Hf$_2$Nb$_2$CN (space group No. 156), in the Ti$_2$Nb$_2$CN lattice; WC; mean density of states in a window of roughly ±0.2 eV centred on E$_F$: 0.565 states/eV per atom
GeIn$_2$S$_4$ (space group No. 12); DFT (r2SCAN); ΔH$_f$: -0.56 eV per atom
WAl5 (space group R32), -2% biaxial strain in the (10-10) plane; LDA+SOC; atomic volume: 14.4 Å3/atom
Pb$_5$Sn$_2$Se$_7$ (space group No. 71), ordered, space group Immm, 29% unlike pairs; SOGGA11; computed band-gap energy: 0.00 eV